Simulation summary

Within DFT-r2SCAN, a neutral Pd vacancy in MgLa2Pd2 (P4/mbm) (30-atom cell) is found to have a density of states within about 0.4 eV of the Fermi energy of 0.705 states/eV per atom.
Cl substituting for Se (next to 3 Nb) in NbMo3S4Se4 (P-6m2) (1 in 16) was studied in rVV10, where its density of states within about 0.4 eV of the Fermi energy equals 0.197 states/eV per atom.
Pt incorporated on the Pd sublattice (PtPd) (site 2 of 2) in intermetallic HfFePd6 (P6_3/mmc, no. 194) (1 of 24 replaced) was studied in DFT-PBEsol, where its density of states within about 0.4 eV of the Fermi energy equals 0.619 states/eV per atom, its electron spin polarization in an energy window around EF equals -26.84 %, its net spin magnetisation per cell equals 16.45 Bohr magnetons and its maximum atom-resolved spin moment equals 3.391 Bohr magnetons.
F incorporated on the N sublattice (FN) (next to 2 Ta, 3 Ti and 1 Zr) in ZrTi2TaN4 (zirconium titanium tantalum nitride) (P2/m, no. 10) (1 of 16 replaced) was studied in DFT-PBEsol, where its density of states within about 0.4 eV of the Fermi energy equals 0.387 states/eV per atom.
Within r²SCAN+SOC, Cu substituting for Zn in Nb2MoZn (P4/mmm) (25% Cu) is found to have a density of states within about 0.4 eV of the Fermi energy of 0.567 states/eV per atom.
Within SCAN+rVV10, Zr incorporated on the Hf sublattice (ZrHf) in HfAsP (P4/nmm, no. 129) (1 of 8 replaced) is found to have a density of states within about 0.4 eV of the Fermi energy of 0.299 states/eV per atom.
ZrTi3Ru2 (P4/mmm) was studied in MS-B86bl, where its density of states within about 0.4 eV of the Fermi energy equals 0.733 states/eV per atom.
Ag3AsSe4 (P-43m, no. 215) was studied in DFT-r2SCAN, where its density of states within about 0.4 eV of the Fermi energy equals 0.384 states/eV per atom.
Within DFT-r2SCAN, Li substituting for Cu in Ag5Cu (Amm2) (1 in 6) is found to have a density of states within about 0.4 eV of the Fermi energy of 0.268 states/eV per atom.
Within DFT-HSE06, a neutral Co-site vacancy (VCo) (9-fold site) in intermetallic Hf3Co3Ga (Cmcm, no. 63) (supercell of 42 atoms) is found to have a density of states within about 0.4 eV of the Fermi energy of 0.535 states/eV per atom.
intermetallic Au3SnBi2 (Fmmm, no. 69) was studied in r²SCAN+SOC, where its density of states within about 0.4 eV of the Fermi energy equals 0.432 states/eV per atom.
Within rVV10, Sb substituting for W (next to 6 S) in W3VS7Te (P1) (1 in 6) (remark: doubtful: it relaxed to a cell whose proportions differ from the given one's by over 8%) is found to have a density of states within about 0.4 eV of the Fermi energy of 0.286 states/eV per atom.